Simulation summary

## a-InGaZnO4 obtained at a quenching rate of 270 K ps⁻¹, O atom (neighbours Ga at 1.84 Å (which has 4 O), Ga at 1.90 Å (5 O), In at 2.13 Å (4 O); 3.03 Å from the defect) at interstitial H (charge -1; as H on metal; nearest metals In at 1.7 Å, Zn at 3.0 Å, Ga at 3.2 Å, Zn at 3.4 Å and Zn at 3.5 Å)
r²SCAN ΔSCF results
remark: not checked against measurements; a learned potential made the glass; usually not the lowest form at this charge; without the cell's charged background, about 0.2 eV higher per unit of positive charge
ΔEB(O 1s) with respect to the pristine-film O average: -0.44 eV